Calculated properties

crystal  space group  method  volume per atom [Å³ per atom]
WZnAl2  I-4m2  MS-PBEl  14.6